Crystal & Theory & Remark & log10 of the forward rate constant in s⁻¹ at 200 °C, per site at unit coverages & log10 of the forward rate constant in s⁻¹ at 300 °C, per site at unit coverages & log10 of the forward rate constant in s⁻¹ at 400 °C, per site at unit coverages & Base-10 logarithm of the per-site reverse rate constant in s⁻¹ at 300 °C and unit coverages \\
\hline
surface reaction AlH(CH3)2I(ads) + TaI4(ads) → Ta(CH3)I4(ads) + AlH(CH3)I(ads) on Al-terminated Al3Ta(110) & harmonic transition-state theory on rev-vdW-DF2 & this method missed its lab check on barriers; a lower path, on which other bonds change too, may exist; no saddle, as the path falls straight to the products & -5.4 & -2.6 & -0.6 & 4.1 \\